Computed values

SrCuScSe2S (Cmcm), N on Se's site, in the growth that favours it most by r²SCAN with HSE06 band edges (remark: further charges may be stable) => formation energy with the Fermi level at midgap 2.37 eV
β-Cs2I4O11, sulfur dopant on an oxygen site (SO), 4e site (0.4, 0.03, 0.61), in equilibrium with the decomposition products of the host by r²SCAN with HSE06 band edges (remark: further charges may be stable) => defect formation energy at the valence band maximum (q = +4) 2.87 eV, defect formation energy at the valence band maximum (q = +3) 4.09 eV, defect formation energy at the valence band maximum (q = +2) 5.24 eV, defect formation energy at the valence band maximum (q = +1) 7.04 eV, defect formation energy at the valence band maximum (q = 0) 8.04 eV
BiCu3Se4 (I-42m), (110) surface, ending in half a plane of Se over 2 Cu by DFT-r2SCAN => WF 5.48 eV
orthorhombic Mg1 S3 Zn2 (No. 44), europium dopant on a zinc site (EuZn), Δμ at the growth limit of lowest defect ΔHf by r²SCAN with HSE06 band edges => formation energy with the Fermi level at midgap 1.61 eV